First-principles data

Compound	Space group	Method	Result
Cr1 Na1 Se2	R-3m	DFT-r2SCAN	average spin moment m_s per Cr site including the moments it induces 3 Bohr magnetons
F4 Mn1 V1	Cmmm	r2SCAN+U	average spin moment m_s per Mn site including the moments it induces 5 Bohr magnetons; average spin moment m_s per V site including the moments it induces 3 Bohr magnetons
Nb1 O4 Sr2	I4/mmm	DFT-r2SCAN	average spin moment m_s per Nb site including the moments it induces 0.65 Bohr magnetons
Eu1 Ge1 Pt1	P213	r2SCAN+U	average spin moment m_s per Eu site including the moments it induces 7.03 Bohr magnetons